Calculations on the reaction Cu(iPr-amd)* → Cu* + iPr-amd* on Al-terminated θ-CuAl2(001) precovered with 15.9 Al per nm² (1.83 nm² cell, iPr-amd: N,N'-diisopropylacetamidinate) with harmonic transition-state theory on r2SCAN+rVV10//rev-vdW-DF2 (remark: the same calculation in rev-vdW-DF2 missed its lab check on clean surfaces' barriers; the barrier may be too high, as the path starts above the reactants' lowest state; the saddle has no imaginary mode on a rigid slab; may be too fast, as any rise to the separated fragments isn't counted) yield a log₁₀ of the forward rate constant k$_{f}$ (s⁻¹) at 200 °C of 8.5, a log₁₀ of the forward rate constant k$_{f}$ (s⁻¹) at 300 °C of 9.3, a log₁₀ of the forward rate constant k$_{f}$ (s⁻¹) at 400 °C of 9.9 and a log10 of the probability of reaction per surface impingement from the gas at 300 °C of 0.0.
With DFT-r2SCAN, we obtain for a Ga atom (bonded to 4 O at 1.84 to 1.88 Å) in a-InGaZnO$_{4}$ obtained at a quenching rate of 270 K ps⁻¹ (defect-free, quenched sample 1) (remark: such values missed their lab check; a learned potential made the glass) a C_Q(⁷¹Ga) of 22.6 MHz and a quadrupole asymmetry parameter η of 0.25.